Computed values

NbSi2, (0001) film, about 9 Å thick, with Mo for the outermost Nb / DFT-PBE / work function 4.45 eV
NiAs-type NiS, (10-10)-oriented surface, 12.0 Å thick film / DFT-PBE / work function 5.38 eV
Nb2Mo3, film with its surfaces parallel to the (100) planes, around 13 Å thick, {211} surface in the parent cubic setting, substitutional Re on the outermost Mo sites / DFT (LDA) / work function 4.76 eV
CsSeO4 (I4_1/amd), (001)-oriented surface, 14.6 Å thick film / DFT-PBEsol / work function 7.38 eV
Pt, film with its surfaces parallel to the (001) planes, approx. thickness 10 Å, Rh instead of the outermost Pt / DFT (r2SCAN) / work function 5.13 eV
W2Mo (Fmmm), (001)-oriented surface, 20.2 Å thick film / DFT-PBE / work function 4.77 eV
Ta2C, film with its surfaces parallel to the (11-20) planes, approximately 8 Å thick / DFT-PBEsol / work function 3.96 eV
orthorhombic PtSi, (010)-oriented surface, 3.6 Å thick film / AM05 / work function 5.05 eV [experiment: PtSi (Pnma): work function = 5.4 eV (approximate mid-value of reported values)]
PtPdSi2 (P2_1/m), (010)-oriented surface, 3.6 Å thick film / DFT-PBEsol / work function 4.94 eV
W2MoSi6 (Immm), (001) surface, 14.5 Å film / DFT-PBE / work function 4.93 eV
NiSi (Pmmn), (001) surface, 14.0 Å film / DFT-PBEsol / work function 4.58 eV [experiment: NiSi (Pnma): work function = 4.7 eV]
Al (Fm-3m), (001) surface, 6.1 Å film / DFT (r2SCAN) / work function 4.45 eV [experiment: work function = 4.41 eV (fcc, (001) face)]
Au2AlSn (P-6m2), (11-20)-oriented surface, 8.2 Å thick film / DFT-PBEsol / work function 4.41 eV
AlB2-type ScB2, (10-11)-oriented surface, 10.7 Å thick film / DFT (r2SCAN) / work function 3.79 eV [experiment: ScB2 (P6/mmm): work function = 2.9 eV (Richardson constant 4.6 A/cm2K2)]
PtPb (P63/mmc), (10-10) surface, 3.7 Å film / DFT-PBE / work function 4.10 eV
heazlewoodite (Ni3S2), (10-11)-oriented surface, 8.1 Å thick film / DFT-PBE / work function 4.65 eV